Simulation summary

- ordered Cd0.5Hg0.5I2 (P-4m2, tetragonal): PBE+D3(BJ) formation energy -0.70 eV/atom
- NbMo2S6 (Cm, monoclinic): PET-OMAD-S (machine-learned potential) (remark: doubtful: it includes the strain energy of another functional's geometry) formation energy -1.04 eV/atom
- InSbTe3, 2D slab: MACE-MPA-0 (machine-learned potential) formation energy -0.22 eV/atom
- HfTaTe4 (P2/m, monoclinic): PET-OMat-S (machine-learned potential) (remark: doubtful: it includes the strain energy of another functional's geometry) formation energy -0.56 eV/atom
- Cu12AlZnBi2 (P-6m2, hexagonal): DFT-PBEsol formation energy 0.09 eV/atom
- Ni4GeSi3 (Pm): DFT-r2SCAN (remark: doubtful: it includes the strain energy of another functional's geometry) formation energy -0.42 eV/atom
- spinel ZnIn2O4 (Fd-3m): DFT-PBE formation energy -1.51 eV/atom
- Sr2VTaO6 (P4/mmm): DFT-PBE formation energy -2.88 eV/atom
- Ge2As2O (Cmc21, orthorhombic): DFT-PBE formation energy -0.38 eV/atom
- Cs2SiCl6 (Fm-3m, cubic): DFT (LDA) formation energy -1.84 eV/atom
- In2GaP2Sb (P3m1, trigonal): WC (remark: doubtful: it includes the strain energy of another functional's geometry) formation energy -0.10 eV/atom
- 1T-TiSe2: vdW-DF (remark: doubtful: it includes the strain energy of another functional's geometry) formation energy -1.09 eV/atom
- Sn2Pb6Se5Te3 (Pm, monoclinic): DFT-r2SCAN (remark: doubtful: it includes the strain energy of another functional's geometry) formation energy -0.53 eV/atom
- 1T-VTe2 (P-3m1, trigonal): rev-vdW-DF2 formation energy -0.30 eV/atom
- Ga2Al2SbAs3 (R3m, rhombohedral): DFT-PBEsol (remark: doubtful: it includes the strain energy of another functional's geometry) formation energy -0.29 eV/atom
- TiGe3O8 (Immm, orthorhombic): DFT-r2SCAN (remark: doubtful: it includes the strain energy of another functional's geometry) formation energy -2.20 eV/atom
- Cu2CdSnTe2S2 (Fmm2): DFT-PBEsol formation energy -0.26 eV/atom
- InGa2PAs2 (Imm2, orthorhombic): r2SCAN+rVV10 (remark: doubtful: it includes the strain energy of another functional's geometry) formation energy -0.41 eV/atom
- Ba6SiGeO10 (I-42m, tetragonal): DFT-PBE formation energy -2.67 eV/atom
- AgTe2Se (I4/mmm): DFT-PBE formation energy -0.03 eV/atom
- ordered MnSi0.5Ge0.5 (P21, monoclinic): PET-OMat-S (machine-learned potential) formation energy -0.28 eV/atom
- Ca2Ni6P5 (I4/mmm, tetragonal): PW91 (remark: doubtful: it includes the strain energy of another functional's geometry) formation energy -0.78 eV/atom
- Ti2RuAl (P4/mmm, tetragonal): DFT-PBEsol formation energy -0.50 eV/atom
- HfZrSi2O8 (I-4, tetragonal): DFT-PBE formation energy -3.02 eV/atom